crystal & space group & system & method & surface energy [J/m2] \\
\hline
La$_{2}$O(CN$_{2}$)$_{2}$ & C2/c & (1 0 0) surface & r2SCAN meta-GGA & 0.53 \\